DFT results

According to DFT-HSE06, missing O atom with Se added, near the boundary of amorphous SiO2 on amorphous InGaZnO4 (0.8 Å into the amorphous InGaZnO4 from interface 1) (remark: one site in one model; a metastable level; the glass itself may hold the carrier; this method missed its lab check) has a transition level above valence band of amorphous InGaZnO4 (+2/+1) of 2.19 eV and a transition level above valence band of amorphous InGaZnO4 (+1/0) of 1.71 eV.